## YPd4Zn8 intermetallic [C2/m], Al replacing Zn (AlZn) (12-fold site), substituted fraction x = 1/16
r2SCAN meta-GGA results
density of states within about 0.4 eV of the Fermi level: 0.407 states/eV per atom

## CaZrTeO6 [P312], H replacing O (HO), substituted fraction x = 1/18
vdW-DF2 results
remark: doubtful: it includes the strain energy of another functional's geometry
substitution energy: 3.81 eV

## MgCd2SSe2 [Cmc21]
GGA-PBEsol results
remark: without LO-TO splitting
top optical phonon: 341 cm-1

## BaWO4 (barium tungsten oxide) [C2/c], As replacing W (AsW), substituted fraction x = 1/4
HSE06 hybrid DFT results
calculated widest gap near the Fermi level: 5.159 eV
calculated gap between filled and empty levels: 0.789 eV
net spin moment of the cell: 1 μB
largest spin moment on one atom: 0.224 μB

## copper platinum fluoride CuPtF6 [P-1], Cr replacing Cu (CrCu) (site 1 of 2), substituted fraction x = 1/6
r2SCAN meta-GGA results
net spin moment of the cell: 7 μB

## Fr2AsCl5 [I4mm], neutral Cl vacancy (site 2 of 2), 32-atom cell
GGA-PBEsol results
net spin moment of the cell: 1 μB
largest spin moment on one atom: 0.331 μB

## Rh2O3(II)-type diiron trioxide, Cl replacing O (ClO) (site 1 of 2), substituted fraction x = 1/24
r2SCAN meta-GGA results
remark: doubtful: the run may have ended in a false, metastable or unconverged electronic or spin state
lattice constant a: 7.316 Å
lattice constant b: 5.106 Å
lattice constant c: 5.265 Å
mean distance from the doped site to its 4 nearest neighbours: 2.293 Å
change in volume per atom: -1.893 %

## Cs2Hg3Sn2S8 [P-1], Al substituting for Hg (3-fold site), 1 in 6
MACE-MPA-0 (machine-learned potential) results
substitution energy: -2.51 eV

## D019 MoCo3 [P63/mmc]
HISS results
density of states within about 0.4 eV of the Fermi level: 0.468 states/eV per atom
spin polarisation near the Fermi level: 7.42 %
largest spin moment on one atom: 1.941 μB

## chromium indium sulfide CrIn2S4 [Imma]
HSE06 hybrid DFT results
density of states within about 0.4 eV of the Fermi level: 0.195 states/eV per atom
spin polarisation near the Fermi level: 9.63 %
largest spin moment on one atom: 3.228 μB

## Sc2BiSbO8 [Cmmm], (010) surface, 10.4 Å film
HSE06 hybrid DFT results
electron affinity: 6.17 eV

## U2SiGeO8 [I-4]
HISS results
remark: doubtful
calculated band gap: 0.00 eV

## Ga2Al3P5 [Cm], O substituting for P (site 5 of 5), 1 in 15
r2SCAN meta-GGA results
lattice constant a: 6.584 Å
lattice constant b: 3.801 Å
lattice constant c: 16.02 Å
mean distance from the doped site to its 4 nearest neighbours: 2.200 Å
change in volume per atom: -2.576 %

## Pt10Se15STe4 [P1]
r2SCAN meta-GGA results
density of states within about 0.4 eV of the Fermi level: 0.249 states/eV per atom

## Pd4Cu3Ga2 intermetallic, (10-10)-oriented film, thickness t ≈ 7 Å (ordered-cell indices)
r2SCAN meta-GGA results
density of states within about 0.2 eV of the Fermi level: 0.352 states/eV per atom

## Hf5TiN6 [R32]
r2SCAN meta-GGA results
lattice constant a: 5.391 Å
lattice constant c: 16.17 Å

## Cr2RhN [P-6m2], neutral Cr vacancy, 36-atom cell
r2SCAN meta-GGA results
mean outward shift of the defect site's first shell of neighbours: 0.029 Å
largest shift of a host atom: 0.139 Å

## CaLaPt4In2 intermetallic [P-6m2]
HSE12s results
density of states within about 0.4 eV of the Fermi level: 0.358 states/eV per atom

## Hf2Pt2GaBi [I-42d], (110) surface, 8.9 Å film
DFT-LDA results
remark: doubtful: it includes the strain energy of another functional's geometry
surface energy: 1.81 J/m2

## SrCa2Zn9 intermetallic [R-3m]
GGA-PBEsol results
density of states within about 0.4 eV of the Fermi level: 0.411 states/eV per atom

## iron aluminum silicide Fe5Al4Si [P4/mmm], (1 0 1) surface plane, film thickness 11.0 Å
rMS-RPBEl results
work function: 3.95 eV

## barium silver antimonide BaAgSb [P-6m2], Bi replacing Sb (BiSb) (site 2 of 2), substituted fraction x = 1/12
r2SCAN meta-GGA results
calculated widest gap near the Fermi level: 0.288 eV
calculated gap between filled and empty levels: 0.288 eV

## C [Fd-3m], Se substituting for C, 1 in 54
GGA-PBEsol results
remark: doubtful
net spin moment of the cell: 0.215 μB
largest spin moment on one atom: 0.028 μB

## La2RuIr3 [P63/mmc], (10-10) surface, 9.4 Å film
HSE06 hybrid DFT results
remark: doubtful: it includes the strain energy of another functional's geometry
surface energy: 1.65 J/m2

## scandium bismuth selenide Sc4BiSe3 [Pmmm], neutral H in an interstitial position (H_i), 32-atom simulation cell, with respect to the elemental phases
MACE-MPA-0 (machine-learned potential) results
defect formation energy: 0.04 eV

## vanadium aluminum germanide V8AlGe2 [C2/m], (0 0 1) surface plane, film thickness 5.6 Å
CHGNet 0.3.0 (machine-learned potential) results
surface energy: 1.99 J/m2

## Mg4Pt5Cu intermetallic [P4/mmm]
optB88-vdW results
calculated band gap: 0.00 eV

## magnesium rhodium aluminum silicide Mg3RhAl3Si2 [P31m], neutral Mg antisite on the Al site (MgAl), periodic cell with 54 atoms
r2SCAN meta-GGA results
density of states within about 0.4 eV of the Fermi level: 0.317 states/eV per atom

## Cs2SnBrI3 [Immm], neutral I antisite on the Br site (IBr), periodic cell with 35 atoms
r2SCAN meta-GGA results
mean outward shift of the defect site's first shell of neighbours: 0.142 Å
largest shift of a host atom: 0.142 Å

## BaPtIn3 intermetallic [P4/nmm]
GGA-PBEsol results
remark: doubtful
density of states within about 0.2 eV of the Fermi level: 0.592 states/eV per atom

## MgIn2Bi [P4/mmm], Cd substituting for In, 1 in 16
DFT-LDA results
remark: doubtful
density of states within about 0.4 eV of the Fermi level: 0.417 states/eV per atom

## TiNbMo2 intermetallic [F-43m], neutral Ti antisite on the Mo site (TiMo) (next to 4 Mo and 4 Ti), periodic cell with 32 atoms
HSE12s results
density of states within about 0.4 eV of the Fermi level: 1.011 states/eV per atom